First-principles data

(0001) face of alpha-quartz SiO2 bearing 9.7 geminal silanols per square nanometer, etch step (*O)2SiF2 + H2S(g) → (*O)SiF2(SH) + *OH (H2S breaking the Si-O back bond), in-plane cell area of 1.44 nm²
functional: RPBE//r2SCAN+rVV10
remark: not checked against measurements
adsorption energy E_ads before reaction (negative = exothermic): -0.15 eV
reaction energy ΔE_r (product relative to isolated reactants): 1.09 eV

H-covered Si(001)-2×1, strained by −3.0% in its plane, reaction SiCl2(g) + H* → SiHCl2* (insertion in a surface bond) at a surface Si atom, 2.22 nm² cell
functional: rev-vdW-DF2//r2SCAN+rVV10
remark: not checked against measurements
E_ads before reaction (negative = bound): -0.46 eV
ΔE_rxn from the separated reactants to the product: -1.70 eV